Calculated properties

Crystal  Symmetry  System  Method  Calculated band gap [eV]
In₂GaAsBi₂  Cm  -  WC  0.00
AlScO₃  Pmn2₁  in the GaAlO₃ lattice  r²SCAN  3.98
BaAlAuGa2  Imm2  -  GGA-PBEsol  0.00
Os₃As₂  P3̄m1  strained +4.5% in shear between [0001] and [112̄0]  HISS  0.00